DFT results

Zr₃Pt₃Sb₄ (I4̄3d) by r2SCAN meta-GGA → electron density of states mass 1.1 m_e, effective density of conduction states at 300 K 2.7e+19 per cm³, distance to the next conduction band 0.00 eV, hole mass 1.5 m_e, hole density of states mass 9.8 m_e, effective density of valence states at 300 K 7.7e+20 per cm³
K₄Ta₂O₇ (C2/m) by r2SCAN meta-GGA → electron density of states mass 0.59 m_e, effective density of conduction states at 300 K 1.1e+19 per cm³, distance to the next conduction band 1.10 eV, hole mass 6.3 m_e, hole density of states mass 5.1 m_e, effective density of valence states at 300 K 2.9e+20 per cm³
Ba2FeSbS5 (Pnma) by r²SCAN+rVV10 → electron density of states mass 8.9 m_e, effective density of conduction states at 300 K 6.6e+20 per cm³, distance to the next conduction band of its spin 0.00 eV, hole mass 9.8 m_e, hole density of states mass 5.3 m_e, effective density of valence states at 300 K 3.1e+20 per cm³
MgPdPt₂O₆ (Cmmm) by r2SCAN meta-GGA → electron density of states mass 3.6 m_e, effective density of conduction states at 300 K 1.7e+20 per cm³, distance to the next conduction band 0.22 eV, hole mass 1.4 m_e, hole density of states mass 3.7 m_e, effective density of valence states at 300 K 1.8e+20 per cm³
K₂Y₂ZrS₆ (C2/m) by r²SCAN+rVV10 → electron density of states mass 1.2 m_e, effective density of conduction states at 300 K 3.3e+19 per cm³, distance to the next conduction band 0.29 eV, hole mass 0.85 m_e, hole density of states mass 1.8 m_e, effective density of valence states at 300 K 6.1e+19 per cm³
FrLiPbS2 (C2/m) by r²SCAN+rVV10 → electron density of states mass 0.52 m_e, effective density of conduction states at 300 K 9.5e+18 per cm³, distance to the next conduction band 0.53 eV, hole mass 2.3 m_e, hole density of states mass 4.7 m_e, effective density of valence states at 300 K 2.6e+20 per cm³
CoTi₄(PO₄)₆ (R3̄) by r²SCAN+U → electron density of states mass 17 m_e, effective density of conduction states at 300 K 1.7e+21 per cm³, distance to the next conduction band of its spin 0.00 eV, distance to the conduction bottom of the other spin 0.00 eV, hole mass 2.2 m_e, hole density of states mass 2.4 m_e
CdInO(AsO₄) (C2/c) by r2SCAN meta-GGA → electron density of states mass 0.29 m_e, effective density of conduction states at 300 K 4e+18 per cm³, distance to the next conduction band 2.95 eV, hole mass 9.0 m_e, hole density of states mass 18 m_e, effective density of valence states at 300 K 1.9e+21 per cm³
Bi₂CuO₄ (I4/mmm) by r2SCAN meta-GGA → electron density of states mass 2.3 m_e, effective density of conduction states at 300 K 8.6e+19 per cm³, distance to the next conduction band of its spin 3.43 eV, hole mass 0.64 m_e, hole density of states mass 3.3 m_e, effective density of valence states at 300 K 1.5e+20 per cm³
Fe(H2PO4)2·2H2O (P21/c) by r²SCAN+U+rVV10 → electron density of states mass 23 m_e, effective density of conduction states at 300 K 2.8e+21 per cm³, distance to the next conduction band of its spin 0.07 eV, hole density of states mass 21 m_e, effective density of valence states at 300 K 2.5e+21 per cm³, distance to the next valence band of its spin 1.42 eV
AuInS₂ (P2/c) by r2SCAN meta-GGA → electron density of states mass 0.38 m_e, effective density of conduction states at 300 K 6e+18 per cm³, distance to the next conduction band 0.06 eV, hole mass 0.58 m_e, hole density of states mass 0.79 m_e, effective density of valence states at 300 K 1.8e+19 per cm³
MnSb₂O₄ (P4₂/mbc) by r²SCAN+U → electron density of states mass 1.2 m_e, effective density of conduction states at 300 K 3.2e+19 per cm³, distance to the next conduction band of its spin 0.01 eV, hole mass 4.8 m_e, hole density of states mass 12 m_e, effective density of valence states at 300 K 1.1e+21 per cm³